First-principles data

Within optB88-vdW, Al2Au2Mg2Sr (space group R-3m) is found to have a ΔEf of -0.53 eV per atom.

perovskite UKO3 was studied in GGA-PBEsol, where its ΔEf equals -2.88 eV per atom. In experiments on it, the formation enthalpy is -1522.9 kJ/mol (powder, 298.15 K, solution calorimetry).

Within HSE, Hg2SiTe4 (space group I-42m) is found to have a ΔEf of -0.21 eV per atom.

Within DFT-LDA, Cs2RbAgF6 (space group Fm-3m) is found to have a ΔEf of -2.42 eV per atom.

CdSr2H6 (space group P-3m1) was studied in GGA-PBEsol, where its ΔEf equals -0.34 eV per atom.

Within GGA-PBEsol, AgCNSe (space group Pnnm) is found to have a ΔEf of 0.36 eV per atom.

Zr2S3Se (space group Fmm2) was studied in HSE06+D3(BJ), where its ΔEf equals -1.52 eV per atom.

AuK5As2 (space group R-3m) was studied in MACE-MPA-0 (machine-learned potential), where its ΔEf equals -0.43 eV per atom.